First-principles data

We ran r2SCAN + Boltzmann transport with a constant mean free path on Lu3Cu3Ga8 in Immm (r2SCAN structure, axes a < b < c) (remark: not checked against measurements) and found that its transverse orbital magnetoresistance Δρ/ρ at Bλ = 100 T nm (averaged over three axes) is 3.9 %, its transverse orbital magnetoresistance Δρ/ρ at Bλ = 1000 T nm (averaged over three axes) is 75 %, its orbital Δρ/ρ (B ∥ I, three-axis average, Bℓ = 100 T nm) is 1.6 % and its orbital Δρ/ρ (B ∥ I, three-axis average, Bℓ = 1000 T nm) is 25 %.
When ReGe₂ in C2/m, #12 (r²SCAN geometry, b < c < a setting) is calculated with PBEsol + Boltzmann transport with a constant mean free path (remark: not checked against measurements), the transverse orbital magnetoresistance Δρ/ρ at Bλ = 100 T nm (averaged over three axes) is 2.7 %, the transverse orbital magnetoresistance Δρ/ρ at Bλ = 1000 T nm (averaged over three axes) is 72 %, the orbital Δρ/ρ (B ∥ I, three-axis average, Bℓ = 100 T nm) is 1.0 % and the orbital Δρ/ρ (B ∥ I, three-axis average, Bℓ = 1000 T nm) is 18 %.
We ran r2SCAN+SOC + Boltzmann transport with a constant mean free path on SrCa₂In₂Ge in Cmcm, #63 (r2SCAN-optimized geometry with lattice parameters a < b < c) (remark: not checked against measurements) and found that its transverse orbital magnetoresistance Δρ/ρ at Bλ = 100 T nm (averaged over three axes) is 1.8 %, its transverse orbital magnetoresistance Δρ/ρ at Bλ = 1000 T nm (averaged over three axes) is 61 %, its orbital Δρ/ρ (B ∥ I, three-axis average, Bℓ = 100 T nm) is 0.40 % and its orbital Δρ/ρ (B ∥ I, three-axis average, Bℓ = 1000 T nm) is 12 %.
When Au₂Ga in Cmc2₁, #36 (r2SCAN cell and atomic positions, with b > c > a) is calculated with PBEsol + Boltzmann transport with a constant mean free path (remark: not checked against measurements), the transverse orbital magnetoresistance Δρ/ρ at Bλ = 100 T nm (averaged over three axes) is 3.8 %, the transverse orbital magnetoresistance Δρ/ρ at Bλ = 1000 T nm (averaged over three axes) is 97 %, the orbital Δρ/ρ (B ∥ I, three-axis average, Bℓ = 100 T nm) is 2.0 % and the orbital Δρ/ρ (B ∥ I, three-axis average, Bℓ = 1000 T nm) is 33 %.
We ran HSE06 + Boltzmann transport with a constant mean free path on Zr₃Ga₅ in Cmcm, #63 (r2SCAN-optimized geometry with lattice parameters b < a < c) (remark: not checked against measurements) and found that its transverse orbital magnetoresistance Δρ/ρ at Bλ = 100 T nm (averaged over three axes) is 3.0 %, its transverse orbital magnetoresistance Δρ/ρ at Bλ = 1000 T nm (averaged over three axes) is 58 %, its orbital Δρ/ρ (B ∥ I, three-axis average, Bℓ = 100 T nm) is 1.3 % and its orbital Δρ/ρ (B ∥ I, three-axis average, Bℓ = 1000 T nm) is 22 %.
When Pt2Mo-type VNi₂ (r2SCAN-optimized geometry with lattice parameters a < b < c) is calculated with r2SCAN + Boltzmann transport with a constant mean free path (remark: not checked against measurements), the transverse orbital magnetoresistance Δρ/ρ at Bλ = 100 T nm (averaged over three axes) is 0.40 %, the transverse orbital magnetoresistance Δρ/ρ at Bλ = 1000 T nm (averaged over three axes) is 16 %, the orbital Δρ/ρ (B ∥ I, three-axis average, Bℓ = 100 T nm) is 0.33 % and the orbital Δρ/ρ (B ∥ I, three-axis average, Bℓ = 1000 T nm) is 12 %.
When C40 vanadium disilicide in P6₂22, #180 (r²SCAN geometry) is calculated with LAK + Boltzmann transport with a constant mean free path (remark: not checked against measurements), the transverse orbital magnetoresistance Δρ/ρ at Bλ = 100 T nm (averaged over three axes) is 0.80 %, the transverse orbital magnetoresistance Δρ/ρ at Bλ = 1000 T nm (averaged over three axes) is 30 %, the orbital Δρ/ρ (B ∥ I, three-axis average, Bℓ = 100 T nm) is 0.44 % and the orbital Δρ/ρ (B ∥ I, three-axis average, Bℓ = 1000 T nm) is 18 %.
We ran r2SCAN+SOC + Boltzmann transport with a constant mean free path on ruthenium (r²SCAN geometry) (remark: not checked against measurements) and found that its transverse orbital magnetoresistance Δρ/ρ at Bλ = 100 T nm (averaged over three axes) is 0.52 %, its transverse orbital magnetoresistance Δρ/ρ at Bλ = 1000 T nm (averaged over three axes) is 17 %, its orbital Δρ/ρ (B ∥ I, three-axis average, Bℓ = 100 T nm) is 0.070 % and its orbital Δρ/ρ (B ∥ I, three-axis average, Bℓ = 1000 T nm) is 2.6 %.
We ran PBEsol + Boltzmann transport with a constant mean free path on Ti₆O in P3̄1c, #163 (r²SCAN geometry) (remark: not checked against measurements) and found that its transverse orbital magnetoresistance Δρ/ρ at Bλ = 100 T nm (averaged over three axes) is 3.3 %, its transverse orbital magnetoresistance Δρ/ρ at Bλ = 1000 T nm (averaged over three axes) is 59 %, its orbital Δρ/ρ (B ∥ I, three-axis average, Bℓ = 100 T nm) is 1.8 % and its orbital Δρ/ρ (B ∥ I, three-axis average, Bℓ = 1000 T nm) is 27 %.
When Pt₅InAs in P4/mmm, #123 (r²SCAN geometry) is calculated with LAK + Boltzmann transport with a constant mean free path (remark: not checked against measurements), the transverse orbital magnetoresistance Δρ/ρ at Bλ = 100 T nm (averaged over three axes) is 1.5 %, the transverse orbital magnetoresistance Δρ/ρ at Bλ = 1000 T nm (averaged over three axes) is 47 %, the orbital Δρ/ρ (B ∥ I, three-axis average, Bℓ = 100 T nm) is 0.34 % and the orbital Δρ/ρ (B ∥ I, three-axis average, Bℓ = 1000 T nm) is 12 %.
When La₄RuCd in F4̄3m, #216 (r²SCAN geometry) is calculated with r2SCAN+SOC + Boltzmann transport with a constant mean free path (remark: not checked against measurements), the transverse orbital magnetoresistance Δρ/ρ at Bλ = 100 T nm (averaged over three axes) is 6.3 %, the transverse orbital magnetoresistance Δρ/ρ at Bλ = 1000 T nm (averaged over three axes) is 130 %, the orbital Δρ/ρ (B ∥ I, three-axis average, Bℓ = 100 T nm) is 3.2 % and the orbital Δρ/ρ (B ∥ I, three-axis average, Bℓ = 1000 T nm) is 35 %.
When Ir3Ge7-type molybdenum antimonide (r²SCAN geometry) is calculated with PBEsol + Boltzmann transport with a constant mean free path (remark: not checked against measurements), the transverse orbital magnetoresistance Δρ/ρ at Bλ = 100 T nm (averaged over three axes) is 2.9 %, the transverse orbital magnetoresistance Δρ/ρ at Bλ = 1000 T nm (averaged over three axes) is 61 %, the orbital Δρ/ρ (B ∥ I, three-axis average, Bℓ = 100 T nm) is 1.7 % and the orbital Δρ/ρ (B ∥ I, three-axis average, Bℓ = 1000 T nm) is 25 %.
When HfMoP in P6̄2m, #189 (r²SCAN geometry) is calculated with PBEsol + Boltzmann transport with a constant mean free path (remark: not checked against measurements), the transverse orbital magnetoresistance Δρ/ρ at Bλ = 100 T nm (averaged over three axes) is 3.5 %, the transverse orbital magnetoresistance Δρ/ρ at Bλ = 1000 T nm (averaged over three axes) is 74 %, the orbital Δρ/ρ (B ∥ I, three-axis average, Bℓ = 100 T nm) is 1.9 % and the orbital Δρ/ρ (B ∥ I, three-axis average, Bℓ = 1000 T nm) is 33 %.
We ran LAK + Boltzmann transport with a constant mean free path on ScRe2O6 in P21/c (r2SCAN structure, axes b < c < a) (remark: not checked against measurements) and found that its transverse orbital magnetoresistance Δρ/ρ at Bλ = 100 T nm (averaged over three axes) is 1.3 %, its transverse orbital magnetoresistance Δρ/ρ at Bλ = 1000 T nm (averaged over three axes) is 49 %, its orbital Δρ/ρ (B ∥ I, three-axis average, Bℓ = 100 T nm) is 0.76 % and its orbital Δρ/ρ (B ∥ I, three-axis average, Bℓ = 1000 T nm) is 20 %.
We ran r2SCAN+SOC + Boltzmann transport with a constant mean free path on La₂BiN in P4/nmm, #129 (r²SCAN geometry) (remark: not checked against measurements; without dispersion, so weakly bound layers or chains may lie too far apart; its Fermi surface is small, so slight doping could change this greatly; it has a gap, or nearly one, in some functional, so may be no metal) and found that its transverse orbital magnetoresistance Δρ/ρ at Bλ = 100 T nm (averaged over three axes) is 5.9 %, its transverse orbital magnetoresistance Δρ/ρ at Bλ = 1000 T nm (averaged over three axes) is 170 %, its orbital Δρ/ρ (B ∥ I, three-axis average, Bℓ = 100 T nm) is 1.3 % and its orbital Δρ/ρ (B ∥ I, three-axis average, Bℓ = 1000 T nm) is 17 %.
When hexagonal rhenium diboride in P6₃/mmc, #194 (r²SCAN geometry) is calculated with LAK + Boltzmann transport with a constant mean free path (remark: not checked against measurements), the transverse orbital magnetoresistance Δρ/ρ at Bλ = 100 T nm (averaged over three axes) is 0.15 %, the transverse orbital magnetoresistance Δρ/ρ at Bλ = 1000 T nm (averaged over three axes) is 7.6 %, the orbital Δρ/ρ (B ∥ I, three-axis average, Bℓ = 100 T nm) is 0.062 % and the orbital Δρ/ρ (B ∥ I, three-axis average, Bℓ = 1000 T nm) is 3.6 %.